## gas-phase reaction Cd(OMe)2 → CdH(OMe) + HCHO
ωB97M(2)//PBE0-D3(BJ) results
remark: not checked against measurements
ΔH_298K for the reaction: 64.8 kJ/mol

## gas-phase reaction ScCp2Cl → ScCp2 + Cl
r²SCAN-D4//PBE0-D3(BJ) results
remark: not checked against measurements
ΔH_298K of reaction: 491.9 kJ/mol

## the gas-phase reaction ZrCp2(NMe2)2 → ZrCp2H(NMe2) + MeN=CH2
r²SCAN-D4//PBE0-D3(BJ) results
remark: not checked against measurements
ΔH_298K for the reaction: 156.4 kJ/mol

## gas-phase reaction AsMe3 + H2O → AsMe2(OH) + CH4
r²SCAN-D4//PBE0-D3(BJ) results
remark: not checked against measurements
ΔH_298K for the reaction: -31.3 kJ/mol

## gas-phase reaction Al(CH3)2F → Al(CH3)F + CH3
rev-vdW-DF2//PBE0-D3(BJ) results
remark: not checked against measurements
ΔH_298K of reaction: 328.7 kJ/mol

## gas-phase oxidative addition Ru(C2H5)Cp(CO) + CH3OH → RuH(C2H5)(CH3O)Cp(CO)
PW6B95-D3(BJ)//ωB97X-D3(BJ) results
remark: the same calculation in ωB97M-V missed its lab check on transition metals' reaction enthalpies; a species has a lower, rearranged form
298 K reaction enthalpy: 64.7 kJ/mol

## gas-phase ligand exchange Cu(acac)2 + AlCl3 → Cu(acac)Cl + Al(acac)Cl2, acac: acetylacetonate
PBE0-D3(BJ)//ωB97X-D3(BJ) results
remark: not checked against measurements
298 K reaction enthalpy: -121.1 kJ/mol

## gas-phase reaction Nb(CH3)3Cl2 → Nb(CH2)(CH3)Cl2 + CH4
ωB97M-V//PBE0-D3(BJ) results
remark: not checked against measurements
ΔH_298K of reaction: 35.5 kJ/mol

## the gas-phase reaction CH3CH(CH3)CH(CH3)CH3 → CH3CH(CH3)CHCH3 + CH3
RPBE//PBE0-D3(BJ) results
remark: not checked against measurements
ΔH_298K of reaction: 306.9 kJ/mol

## gas-phase reaction Al(N(CH3)2)I2 → Al(N(CH3)2)I + I
RPBE//PBE0-D3(BJ) results
remark: not checked against measurements
ΔH_298K of reaction: 295.1 kJ/mol

## gas-phase ligand-exchange reaction InF3 + Al(CH3)3 → In(CH3)F2 + Al(CH3)2F
PW6B95-D3(BJ)//ωB97X-D3(BJ) results
remark: not checked against measurements
298 K reaction enthalpy: -170.9 kJ/mol

## gas-phase ligand exchange Ru(CH3)Cp(CO)2 + Si2H6 → RuHCp(CO)2 + CH3SiH2SiH3
PBE0-D3(BJ)//ωB97X-D3(BJ) results
remark: not checked against measurements
298 K reaction enthalpy: -69.2 kJ/mol